Relaxed structures from a DFT study of these cases:
- the reaction La(NH2)2* + F* + NH3(g) → La(NH2)3* + HF(g) at a top La atom (originally bonded to 9 F) on LaF3(0001)
- the reaction La(NH2)3* → La vacancy + La(NH2)3(g) at a top La atom (originally bonded to 9 F) on LaF3(0001)
- the reaction La* + 3 F* → La vacancy + LaF3(g) at a top La atom (originally bonded to 9 F) on LaF3(0001)
- the reaction La* + 3 F* + 3 NH3(g) → La vacancy + La(NH2)3(g) + 3 HF(g) at a top La atom (originally bonded to 9 F) on LaF3(0001)
- the etch reaction LaF3(s) + 3 NH3(g) → La(NH2)3(g) + 3 HF(g) of bulk LaF3 (P-3c1)
- a top La atom (originally bonded to 9 F) carrying 2 NH2 (the surface has 2 F fewer) on LaF3(0001)
- a top La atom (originally bonded to 9 F) carrying 3 NH2 (the surface has 3 F fewer) on LaF3(0001)

They can include metastable forms and reference structures, such as a clean host or a free molecule. Learned potentials proposed many of the starting structures, and made any amorphous part.

A slab (F78H6La27N3), relaxed in r2SCAN+rVV10 with the first 24 atoms held:
114
Lattice="12.3864 0 0 6.1932 10.727 0 0 0 30" pbc="T T F"
F 9.851 0.834 6.003
F 6.738 0.966 6.004
F 1.99 1.778 6.003
F 3.66 4.408 6.004
F 12.938 4.535 6
F 8.18 5.353 6.004
F 9.845 7.982 6
F 6.738 8.114 6.003
F 14.376 8.937 6
F 10.323 3.577 6.57
F 16.513 7.152 6.57
F 10.322 10.725 6.57
F 0 0 7.025
F 6.193 3.575 7.03
F 12.386 7.151 7.018
La 8.314 2.275 7.205
La 4.007 2.389 7.205
La 12.455 2.486 7.204
La 14.505 5.848 7.205
La 10.198 5.968 7.205
La 6.259 6.062 7.205
La 8.312 9.424 7.204
La 16.392 9.543 7.204
La 12.455 9.638 7.205
F 14.444 3.57 7.998
F 8.255 7.158 8.003
F 14.462 10.725 8.002
F 2.274 0.893 8.428
F 5.837 1.178 8.416
F 10.48 1.519 8.414
F 8.452 4.471 8.401
F 12.025 4.733 8.411
F 4.291 5.081 8.417
F 14.658 8.049 8.423
F 5.824 8.312 8.414
F 10.475 8.674 8.423
F 8.148 2.113 9.602
F 12.668 2.366 9.618
F 3.942 2.619 9.613
F 14.339 5.662 9.591
F 6.481 6 9.604
F 10.132 6.196 9.59
F 8.096 9.305 9.617
F 12.695 9.595 9.594
F 16.396 9.784 9.628
F 4.149 0.003 10.409
F 10.318 3.596 10.399
F 16.491 7.131 10.403
F 6.197 3.579 10.725
F 12.391 7.159 10.678
La 6.205 1.157 10.846
La 10.292 1.236 10.834
La 12.394 4.735 10.818
La 4.088 4.767 10.845
La 8.286 4.811 10.81
La 6.167 8.292 10.842
La 10.286 8.361 10.847
La 14.474 8.383 10.839
La 2.122 1.207 10.87
F 18.576 10.725 10.969
F 8.29 0.001 11.296
F 14.43 3.562 11.308
F 8.246 7.186 11.268
F 10.518 5.802 12.033
F 14.512 6.202 12.032
F 12.15 9.482 12.043
F 4.28 2.164 12.08
F 12.09 2.448 12.068
F 8.385 2.629 12.053
F 5.898 5.951 12.07
F 16.592 9.187 12.099
F 8.491 9.79 12.082
F 6.652 1 13.232
F 8.217 5.293 13.152
F 10.204 0.895 13.286
F 3.729 4.496 13.255
F 12.642 4.785 13.282
F 10.202 8.107 13.308
F 6.497 8.404 13.29
F 14.308 8.512 13.334
F 1.865 1.429 13.375
F 10.226 3.597 13.654
F 4.191 0.091 13.759
F 4.171 6.997 13.793
F 6.271 3.557 14.021
La 8.318 2.316 14.445
La 12.204 2.482 14.45
La 10.248 5.874 14.438
La 14.49 5.961 14.399
La 6.289 6.007 14.497
La 16.531 9.308 14.489
La 12.32 9.626 14.475
La 8.403 9.651 14.491
La 4.115 2.436 14.556
F 12.371 7.127 14.749
F 12.355 0.018 14.826
F 14.31 3.604 15.111
F 8.329 7.241 15.116
F 14.551 10.613 15.093
F 8.391 4.486 15.542
F 10.305 1.881 15.725
F 11.689 4.504 15.698
F 5.669 8.031 15.738
F 10.41 9.033 15.748
F 15.033 7.796 15.758
N 5.936 1.071 15.95
N 4.708 4.683 15.976
N 2.724 0.844 16.081
H 5.365 4.136 16.543
H 5.192 0.96 16.642
H 6.758 1.064 16.556
H 2.023 1.36 16.61
H 4.179 5.175 16.698
H 3.229 0.326 16.8

A slab (F78H6La27N3), relaxed in r2SCAN+rVV10 with the first 24 atoms held:
114
Lattice="12.3864 0 0 6.1932 10.727 0 0 0 30" pbc="T T F"
F 9.851 0.834 6.003
F 6.738 0.966 6.004
F 1.99 1.778 6.003
F 3.66 4.408 6.004
F 12.938 4.535 6
F 8.18 5.353 6.004
F 9.845 7.982 6
F 6.738 8.114 6.003
F 14.376 8.937 6
F 10.323 3.577 6.57
F 16.513 7.152 6.57
F 10.322 10.725 6.57
F 0 0 7.025
F 6.193 3.575 7.03
F 12.386 7.151 7.018
La 8.314 2.275 7.205
La 4.007 2.389 7.205
La 12.455 2.486 7.204
La 14.505 5.848 7.205
La 10.198 5.968 7.205
La 6.259 6.062 7.205
La 8.312 9.424 7.204
La 16.392 9.543 7.204
La 12.455 9.638 7.205
F 14.444 3.57 7.998
F 8.255 7.157 8.003
F 14.462 10.725 8.002
F 2.274 0.893 8.428
F 5.837 1.178 8.416
F 10.48 1.519 8.414
F 8.452 4.47 8.401
F 12.025 4.734 8.411
F 4.291 5.081 8.417
F 14.658 8.049 8.423
F 5.824 8.312 8.414
F 10.475 8.674 8.423
F 8.148 2.112 9.602
F 12.668 2.367 9.617
F 3.942 2.618 9.613
F 14.34 5.661 9.591
F 6.481 6.001 9.603
F 10.131 6.196 9.591
F 8.097 9.304 9.617
F 12.695 9.596 9.595
F 16.394 9.783 9.628
F 4.149 0.003 10.411
F 10.318 3.596 10.401
F 16.491 7.131 10.405
F 6.196 3.579 10.723
F 12.392 7.159 10.676
La 6.205 1.157 10.846
La 10.292 1.235 10.834
La 12.394 4.735 10.818
La 4.088 4.767 10.845
La 8.285 4.811 10.81
La 6.168 8.292 10.842
La 10.286 8.36 10.848
La 14.474 8.383 10.839
La 2.121 1.207 10.87
F 18.576 10.725 10.966
F 8.289 0.001 11.298
F 14.43 3.561 11.309
F 8.246 7.185 11.269
F 10.519 5.803 12.034
F 14.511 6.202 12.032
F 12.15 9.48 12.043
F 4.281 2.164 12.08
F 12.091 2.446 12.068
F 8.383 2.629 12.053
F 5.898 5.949 12.07
F 16.594 9.189 12.098
F 8.489 9.79 12.081
F 6.65 1 13.233
F 8.217 5.291 13.152
F 10.202 0.895 13.286
F 3.729 4.495 13.253
F 12.643 4.783 13.282
F 10.201 8.107 13.308
F 6.497 8.401 13.289
F 14.31 8.514 13.334
F 1.866 1.43 13.374
F 10.226 3.596 13.653
F 4.19 0.09 13.759
F 4.171 6.997 13.791
F 6.27 3.557 14.026
La 8.319 2.317 14.445
La 12.205 2.482 14.449
La 10.248 5.874 14.438
La 14.492 5.959 14.401
La 6.288 6.008 14.497
La 16.53 9.309 14.488
La 8.402 9.649 14.491
La 12.319 9.626 14.476
La 4.113 2.435 14.556
F 12.372 7.127 14.748
F 12.354 0.018 14.822
F 14.31 3.602 15.111
F 8.329 7.24 15.117
F 14.55 10.614 15.094
F 8.394 4.485 15.543
F 10.306 1.88 15.725
F 11.69 4.504 15.697
F 5.669 8.033 15.737
F 10.41 9.032 15.748
F 15.032 7.796 15.758
N 5.932 1.071 15.951
N 4.702 4.691 15.974
N 2.722 0.842 16.08
H 5.355 4.14 16.542
H 5.191 0.957 16.645
H 6.756 1.066 16.554
H 2.021 1.357 16.61
H 4.177 5.188 16.696
H 3.229 0.325 16.799

A slab (F78H6La27N3), relaxed in r2SCAN+rVV10 with the first 24 atoms held:
114
Lattice="12.3864 0 0 6.1932 10.727 0 0 0 30" pbc="T T F"
F 9.851 0.834 6.003
F 6.738 0.966 6.004
F 1.99 1.778 6.003
F 3.66 4.408 6.004
F 12.938 4.535 6
F 8.18 5.353 6.004
F 9.845 7.982 6
F 6.738 8.114 6.003
F 14.376 8.937 6
F 10.323 3.577 6.57
F 16.513 7.152 6.57
F 10.322 10.725 6.57
F 0 0 7.025
F 6.193 3.575 7.03
F 12.386 7.151 7.018
La 8.314 2.275 7.205
La 4.007 2.389 7.205
La 12.455 2.486 7.204
La 14.505 5.848 7.205
La 10.198 5.968 7.205
La 6.259 6.062 7.205
La 8.312 9.424 7.204
La 16.392 9.543 7.204
La 12.455 9.638 7.205
F 8.259 0.008 7.998
F 2.068 3.572 7.996
F 8.251 7.146 8.002
F 2.274 0.895 8.439
F 5.828 1.177 8.425
F 10.479 1.519 8.424
F 8.455 4.466 8.407
F 12.04 4.756 8.383
F 4.294 5.089 8.428
F 14.627 8.049 8.404
F 5.828 8.312 8.426
F 10.49 8.652 8.402
F 8.134 2.139 9.624
F 12.683 2.451 9.6
F 3.971 2.617 9.636
F 14.375 5.673 9.601
F 6.461 5.974 9.635
F 10.134 6.156 9.593
F 8.168 9.253 9.597
F 12.665 9.625 9.607
F 16.31 9.76 9.601
F 10.347 3.569 10.442
F 12.391 7.157 10.536
F 16.493 7.166 10.455
F 10.314 10.717 10.482
F 6.19 10.723 10.629
La 10.289 1.194 10.833
F 6.199 3.587 10.823
La 8.307 4.785 10.823
La 12.407 4.753 10.774
La 6.207 8.303 10.839
La 10.295 8.337 10.816
La 14.453 8.394 10.815
La 2.09 1.233 10.868
La 6.184 1.157 10.868
La 4.093 4.789 10.875
F 8.239 7.154 11.214
F 8.27 0.02 11.272
F 2.069 3.572 11.274
F 10.561 5.799 12.049
F 4.286 2.127 12.126
F 12.157 2.24 12.058
F 8.445 2.651 12.099
F 5.807 6.006 12.145
F 14.474 6.252 12.064
F 16.725 9.346 12.063
F 12.139 9.403 12.076
F 8.269 9.835 12.067
F 12.8 4.505 13.137
F 8.186 5.359 13.168
F 9.838 8.074 13.166
F 14.477 8.776 13.22
F 6.713 0.964 13.259
F 3.699 4.487 13.324
F 10.218 0.961 13.351
F 1.94 1.423 13.443
F 6.415 8.371 13.364
F 10.284 3.703 13.755
F 10.455 10.687 13.843
F 12.311 7.124 13.911
F 6.296 3.54 13.979
F 16.386 6.979 14.038
La 12.249 2.496 14.431
La 14.284 5.871 14.421
La 16.56 9.35 14.444
La 8.358 2.365 14.48
La 6.203 5.974 14.546
La 10.177 6.043 14.453
La 8.409 9.618 14.467
La 12.505 9.56 14.515
La 4.169 2.368 14.581
F 12.384 0.032 14.817
F 14.352 3.525 15.218
F 8.185 7.27 15.205
F 14.682 10.69 15.188
F 12.031 4.929 15.527
F 8.352 4.53 15.569
F 14.271 7.919 15.628
F 10.588 8.517 15.564
F 10.401 2.054 15.793
F 5.507 8.03 15.821
N 6.04 1.017 15.993
N 2.841 0.696 16.122
N 4.817 4.479 16.056
H 6.883 0.958 16.566
H 5.54 4.03 16.627
H 5.32 1.037 16.718
H 2.131 1.145 16.699
H 3.419 0.198 16.801
H 4.185 4.854 16.763

A slab (F78H6La27N3), relaxed in r2SCAN+rVV10 with the first 24 atoms held:
114
Lattice="12.3864 0 0 6.1932 10.727 0 0 0 30" pbc="T T F"
F 9.851 0.834 6.003
F 6.738 0.966 6.004
F 1.99 1.778 6.003
F 3.66 4.408 6.004
F 12.938 4.535 6
F 8.18 5.353 6.004
F 9.845 7.982 6
F 6.738 8.114 6.003
F 14.376 8.937 6
F 10.323 3.577 6.57
F 16.513 7.152 6.57
F 10.322 10.725 6.57
F 0 0 7.025
F 6.193 3.575 7.03
F 12.386 7.151 7.018
La 8.314 2.275 7.205
La 4.007 2.389 7.205
La 12.455 2.486 7.204
La 14.505 5.848 7.205
La 10.198 5.968 7.205
La 6.259 6.062 7.205
La 8.312 9.424 7.204
La 16.392 9.543 7.204
La 12.455 9.638 7.205
F 14.443 3.566 7.992
F 8.255 7.161 7.997
F 14.461 10.724 8.004
F 2.274 0.889 8.436
F 5.839 1.184 8.404
F 10.483 1.522 8.417
F 8.445 4.472 8.397
F 12.022 4.734 8.423
F 4.299 5.072 8.427
F 14.653 8.048 8.421
F 5.826 8.313 8.414
F 10.473 8.676 8.424
F 8.16 2.124 9.595
F 12.67 2.372 9.625
F 3.93 2.609 9.613
F 14.357 5.637 9.585
F 6.486 6.02 9.607
F 10.1 6.19 9.593
F 8.103 9.305 9.629
F 12.684 9.616 9.594
F 16.405 9.776 9.627
F 4.155 0.002 10.446
F 10.323 3.606 10.424
F 16.484 7.118 10.423
F 12.387 7.151 10.567
F 6.194 3.586 10.65
La 6.216 1.173 10.815
La 10.295 1.241 10.841
La 12.406 4.739 10.831
La 8.276 4.808 10.804
La 6.161 8.291 10.847
La 10.282 8.349 10.843
La 14.465 8.381 10.825
La 2.117 1.208 10.874
La 4.084 4.753 10.858
F 12.382 -0.001 10.963
F 14.489 10.722 11.245
F 14.431 3.557 11.318
F 8.241 7.192 11.27
F 8.373 2.632 12.048
F 10.564 5.841 12.038
F 14.448 6.195 12.01
F 4.305 2.203 12.071
F 12.098 2.437 12.084
F 5.887 5.921 12.078
F 16.596 9.176 12.104
F 12.171 9.38 12.051
F 8.473 9.829 12.106
F 6.724 0.914 13.139
F 8.228 5.348 13.134
F 10.186 0.869 13.282
F 3.65 4.494 13.316
F 10.153 8.125 13.315
F 6.506 8.4 13.3
F 14.323 8.525 13.325
F 1.906 1.529 13.424
F 12.626 4.751 13.358
F 4.232 0.092 13.73
F 10.188 3.589 13.67
F 4.189 6.988 13.813
F 6.268 3.539 13.864
La 10.217 5.877 14.43
La 14.466 6.037 14.399
La 12.363 9.641 14.443
La 8.275 2.273 14.464
La 4.114 2.435 14.54
La 12.185 2.485 14.48
La 6.304 5.97 14.508
La 16.566 9.313 14.496
La 8.443 9.639 14.508
F 12.338 7.16 14.714
F 0.016 0.022 14.835
F 14.537 10.585 15.106
F 8.337 7.246 15.159
F 6.052 1.292 15.537
F 8.266 4.478 15.514
F 10.289 1.822 15.718
N 14.155 3.827 15.679
F 5.674 8.002 15.747
F 10.509 9.069 15.746
F 11.475 4.504 15.788
F 15.03 7.871 15.76
N 4.885 4.492 16.022
N 2.834 0.803 16.078
H 13.382 4.191 16.245
H 2.428 3.529 16.399
H 5.626 4.064 16.584
H 3.475 0.364 16.739
H 2.112 1.223 16.66
H 4.299 4.935 16.729
